ωB97M-V/SMD//B3LYP-D4 with no outer waters gives [As(C₂O₄)(OH)₄]⁻(aq) (octahedral, singlet, ligand bound by 2 carboxyl O; ligand, in any protonation state: oxalate) an IAO net charge q(As) of 2.11 e, an intrinsic atomic orbital charge on the oxalate ligand of -1.28 e, an average intrinsic atomic orbital (IAO) charge per OH ligand of -0.46 e and a most positive H atomic charge (IAO) of 0.412 e.